First-principles data

## TaIBr2F6 [C2]
HSE06 results
calculated minimum direct energy gap: 3.11 eV

## MgAl2 [P-62m]
r²SCAN results
enthalpy of formation: 0.06 eV per atom